SiO$_2$(101) (α-cristobalite, 4.9 single silanols/nm²), band of the symmetric C-H stretch of CH3 bonded to Si (3 modes per cell) at the reacting site before the step O-SiMe3* + BCl3 → O-BCl2* + SiMe3Cl (earlier: SiMe3(NMe2) binds at O-H and loses NMe2 as HNMe2), computational cell 1.6 nm² in area; r²SCAN+rVV10 (remark: such values missed their lab check in r2SCAN+rVV10); intensity-weighted band centre (harmonic) 3008 cm-1; Morse estimate of the anharmonic vibrational wave number 2882 cm-1; harmonic frequency with H replaced by D 2162 cm-1